a shorted capacitor of wurtzite Al0.67Sc0.33N (0001) between Mo(110) electrodes (8 cation planes thick, ordered alloy with zigzag chains of the rarer cation, at -1% biaxial strain, bcc Mo strained to fit the film, abrupt single-domain model) was studied in PBEsol on r2SCAN+rVV10 geometries (remark: the same calculation in HSE06 missed its lab check; the electrode is strained by up to 5.3%), where its Φ$_{n}$ (P pointing away from the interface) equals 0.79 eV, its Φ$_{n}$ (P pointing toward the interface) equals 0.70 eV, its hole barrier height for polarization directed away from the interface equals 2.04 eV and its φ$_{Bp}$ at the interface where P points from the film into the electrode equals 2.13 eV.